Calculated properties

* C2/m Zn2V2O7(110) on Fm-3m Na2Se(111): r²SCAN+rVV10 interfacial work of separation 0.55 J m-2, minimum distance across the interface d_min 2.28 Å, interfacial dipole energy 1.39 eV
* P21/m MoTe2(001) on Fd-3m Ti2C(111): r²SCAN+rVV10 interfacial work of separation 2.22 J m-2, minimum distance across the interface d_min 2.68 Å, ΔΦ (MoTe2 relative to Ti2C) 0.02 eV
* L12 HfIr3(111)/trigonal SrSb2O6(11-20) stack: r²SCAN+rVV10 (remark: this method failed a lab check: work of separation) interfacial work of separation 2.88 J m-2
* Pd(111) on RuO2(101) (rutile structure): r²SCAN+rVV10 interfacial work of separation 2.04 J m-2, metal–substrate work of adhesion Wa (not exceeding 2σ_metal) 2.04 J m-2, contact angle θ 85 degrees, interfacial distance 1.76 Å
* X2 oxyorthosilicate-type Y2SiO5(001)–RuAl(110) interface: r²SCAN+rVV10 (remark: this method failed its lab check) interfacial work of separation 1.11 J m-2, metal–substrate work of adhesion Wa (not exceeding 2σ_metal) 1.11 J m-2, contact angle θ 126 degrees
* Pnma PtGe(001) on Pm-3m ScRh3(110): r²SCAN+rVV10 interfacial work of separation 3.52 J m-2, minimum distance across the interface d_min 2.46 Å, ΔΦ (PtGe relative to ScRh3) 0.40 eV
* SiO2(110) (rutile type)–Pd(111) interface: r²SCAN+rVV10 (remark: this method failed a lab check: a work of adhesion's change between two substrates) interfacial work of separation 0.97 J m-2, metal–substrate work of adhesion Wa (not exceeding 2σ_metal) 0.97 J m-2, contact angle θ 119 degrees
* P6/mmm YCo5(0001) on R-3 MgTiO3(0001): r²SCAN+rVV10 (remark: this method failed a lab check: work of separation) interfacial work of separation 1.79 J m-2
* tetragonal AgInSe2(101)/tetragonal CdSnAs2(101) stack, lattice match 2: r²SCAN+rVV10 interfacial work of separation 0.67 J m-2, closest atomic contact across the interface 2.58 Å, dipole at the interface 0.12 eV
* Cmcm NiB(010) on C2/m AlNbO4(001): r²SCAN+rVV10 (remark: this method failed a lab check: work of separation) interfacial work of separation 0.62 J m-2
* β-W(111)/trigonal BaMg2Sb2(0001) stack: r²SCAN+rVV10 (remark: this method failed a lab check: work of separation) interfacial work of separation 2.49 J m-2
* cubic SrS(100)/PbFCl-type BaHBr(001) stack: r²SCAN+rVV10 interfacial work of separation 0.24 J m-2, minimum distance across the interface d_min 3.38 Å, interfacial dipole energy -0.42 eV
* cubic K2SnCl6(111)/orthorhombic TaVO5(010) stack: r²SCAN+rVV10 interfacial work of separation 0.35 J m-2, minimum distance across the interface d_min 2.57 Å, interfacial dipole energy -1.28 eV
* rhombohedral RbHoSe2(0001)/tetragonal ZrO2(101) stack: r²SCAN+rVV10 interfacial work of separation 0.20 J m-2, minimum distance across the interface d_min 3.09 Å, interfacial dipole energy -1.09 eV
* α-W(111)/tetragonal Ba4Sb2O(001) stack: r²SCAN+rVV10 (remark: this method failed a lab check: work of separation) interfacial work of separation 1.40 J m-2
* orthorhombic LaYO3(110)/monoclinic As2Te3(100) stack: r²SCAN+rVV10 interfacial work of separation 0.62 J m-2, minimum distance across the interface d_min 1.76 Å, interfacial dipole energy -1.11 eV
* rhombohedral Bi(0001)/cubic BaMoO3(110) stack: r²SCAN+rVV10 interfacial work of separation 0.46 J m-2, minimum distance across the interface d_min 3.09 Å, ΔΦ (Bi relative to BaMoO3) 0.82 eV
* Pm-3m ScPd3(110) on Fdd2 Sr3As4(010): r²SCAN+rVV10 (remark: this method failed a lab check: work of separation) interfacial work of separation 1.96 J m-2
* Pa-3 PtAs2(100) on Pm-3m BaZrO3(100): r²SCAN+rVV10 interfacial work of separation 0.81 J m-2, minimum distance across the interface d_min 1.85 Å, interfacial dipole energy 1.90 eV
* C-terminated tungsten carbide-type WC(0001)–Y(0001) interface: r²SCAN+rVV10 (remark: this method failed its lab check) interfacial work of separation 6.12 J m-2, metal–substrate work of adhesion Wa (not exceeding 2σ_metal) 2.42 J m-2, contact angle θ 0 degrees
* trigonal CaMg2As2(0001)/hexagonal MoSe2(0001) stack: r²SCAN+rVV10 interfacial work of separation 0.42 J m-2, minimum distance across the interface d_min 2.93 Å, interfacial dipole energy -0.35 eV
* hexagonal Zr5Ge3(10-10)/cubic SrTe(100) stack: r²SCAN+rVV10 (remark: this method failed a lab check: work of separation) interfacial work of separation 1.33 J m-2
* B-terminated aluminium diboride-type HfB2(0001)–Zn(0001) interface: r²SCAN+rVV10 interfacial work of separation 2.43 J m-2, metal–substrate work of adhesion Wa (not exceeding 2σ_metal) 1.15 J m-2, contact angle θ 0 degrees, interfacial distance 2.05 Å
* bcc Nb(110)/4H SiC(10-10) stack: r²SCAN+rVV10 (remark: this method failed a lab check: work of separation) interfacial work of separation 3.92 J m-2
* HfO2(010) (Pbca)/orthorhombic Ba2ZnBi2(010) stack: r²SCAN+rVV10 interfacial work of separation 1.13 J m-2, minimum distance across the interface d_min 2.55 Å, interfacial dipole energy 1.05 eV
* Zn(0001) on B-ended AlB2(0001) (aluminium diboride structure): r²SCAN+rVV10 interfacial work of separation 1.30 J m-2, metal–substrate work of adhesion Wa (not exceeding 2σ_metal) 1.15 J m-2, contact angle θ 0 degrees, interfacial distance 2.10 Å
* cubic NbN(100)/tetragonal AgYTe2(001) stack: r²SCAN+rVV10 (remark: this method failed a lab check: work of separation) interfacial work of separation 0.97 J m-2
* Fe(110) on LaScO3(100) (orthorhombic perovskite structure): r²SCAN+rVV10 (remark: this method failed a lab check: a work of adhesion's change between two substrates) interfacial work of separation 1.80 J m-2, metal–substrate work of adhesion Wa (not exceeding 2σ_metal) 1.80 J m-2, contact angle θ 111 degrees
* orthorhombic InS(010)/monoclinic Ba3P14(10-1) stack: r²SCAN+rVV10 interfacial work of separation 0.53 J m-2, minimum distance across the interface d_min 2.07 Å, interfacial dipole energy 1.31 eV
* Fm-3m Cu(111) on Fm-3m PbSe(111): r²SCAN+rVV10 (remark: this method failed a lab check: work of separation) interfacial work of separation 0.69 J m-2
* ζ-Fe2N-type W2C(111)–Cu(111) interface: r²SCAN+rVV10 interfacial work of separation 3.11 J m-2, metal–substrate work of adhesion Wa (not exceeding 2σ_metal) 3.11 J m-2, contact angle θ 47 degrees, interfacial distance 1.63 Å
* Fm-3m KI(110) on P4/nmm BaHfN2(001): r²SCAN+rVV10 interfacial work of separation 0.30 J m-2, minimum distance across the interface d_min 3.25 Å, interfacial dipole energy 0.34 eV